With r²SCAN+U, we obtain for CoCrSbO6 (P42nm) a 11 component of the elastic stiffness tensor in Voigt notation of 290 GPa, a 12 component of the elastic stiffness tensor in Voigt notation of 189 GPa, a 13 component of the elastic stiffness tensor in Voigt notation of 147 GPa, a 33 component of the elastic stiffness tensor in Voigt notation of 475 GPa, a 44 component of the elastic stiffness tensor in Voigt notation of 92.0 GPa and a 66 component of the elastic stiffness tensor in Voigt notation of 232 GPa.

Calculations on monoclinic Hf2ZrSe6 (C2/m, #12) with r²SCAN+rVV10 yield a shear elastic modulus of 17.9 GPa, a Young's modulus of elasticity of 45.5 GPa, a Poisson's ratio ν of 0.27, a ρ of 6.54 g/cm3, an incompressibility K of 26.8 GPa and a universal anisotropy index A^U of 10.

Calculations on InBrF2 (C2/m) with r²SCAN+rVV10 yield a computed direct gap E_g^dir of 3.64 eV.

With r²SCAN+U, we obtain for InPuF6 (Fm-3m) a net magnetization of 0.6 μB per atom.

Calculations on trigonal TlMgPuCl6 (P-31c, #163) with r²SCAN+rVV10 yield a conduction-band density-of-states effective mass of 13 m_e, an effective density of states in the conduction band at 300 K of 1.2e+21 cm⁻³, an E(next same-spin CB) − E(lowest CB) of 0.00 eV, an E_CBM(opposite spin) − E_CBM of 1.66 eV, a hole DOS effective mass of 24 m_e and a N_v at 300 K of 2.9e+21 cm⁻³.

With r²SCAN, we obtain for DyNi12B6 (R-3m) a width of the hyperbolic frequency range of 0.00 eV and a mean imaginary part of the interband dielectric function from 800 to 2500 nm of 44.

With r²SCAN, we obtain for tetragonal Pd9PtAg2 (P4/mmm, #123) a bulk resistivity times mean free path along the axis where the product is largest of 8.95 ×10⁻¹⁶ Ω m² and a transport spin polarization P_t of 22 %.

With r²SCAN, we obtain for hexagonal ZrRhIr (P6_3/mmc, #194) an average QTAIM charge of Zr of 1.77 e, an average QTAIM charge of Rh of -0.81 e and an average QTAIM charge of Ir of -0.95 e.

With r²SCAN+rVV10 shifted to the HSE06 gap, we obtain for monoclinic CsAgCu2Se2 (C2/m, #12) a computed absorption onset energy minus bandgap of 0.09 eV, a direct absorption onset at α = 10 μm⁻¹ of 2.98 eV, a direct absorption coefficient at 589 nm of 0.00 per μm and a photovoltaic efficiency limit of a 0.5 μm film from direct optical transitions of 8.7 %.

With r²SCAN, we obtain for monoclinic Zn2GaAl (C2/m, #12) a formation enthalpy of 0.1 eV per atom.

Calculations on Sc2ZrNi3 (Cmmm) with r²SCAN yield an average QTAIM charge of Sc of 1.50 e, an average QTAIM charge of Zr of 1.41 e and an average QTAIM charge of Ni of -1.47 e.

Calculations on monoclinic Tl2CdUS4 (P2/m, #10) with r²SCAN+rVV10 yield a convex hull distance ΔE_hull of 25 meV per atom, an atomisation energy per atom of 4.08 eV per atom, a ρ of 7.30 g/cm3 and a ΔE_f with SOC of -0.999 eV per atom.

With r²SCAN, we obtain for Hf10NiSnSb4 (I422) an electronic density of states at the Fermi level N(E_F) of 0.61 per eV per atom.

With r²SCAN, we obtain for orthorhombic La2NiPdSi4 (Amm2, #38) an optical dielectric constant (real part, 633 nm) of 0.69 and a dielectric loss factor ε″ at 633 nm wavelength of 17.

Calculations on cubic ZrPdSn (F-43m, #216) with r²SCAN yield a 4d-projected electron count per Zr site in the occupied bands of 2.9, a centre of gravity of the occupied Zr 4d states with respect to the top of the valence band of -2.04 eV, a 4d-projected electron count per Pd site in the occupied bands of 9.2, a centre of gravity of the occupied Pd 4d states with respect to the top of the valence band of -3.88 eV, a 5s-projected electron count per Sn site in the occupied bands of 1.4 and a centre of gravity of the occupied Sn 5s states with respect to the top of the valence band of -7.55 eV.

With r²SCAN+rVV10, we obtain for orthorhombic BaLa2S4 (Cmcm, #63) a bulk modulus B_0 of 58 GPa.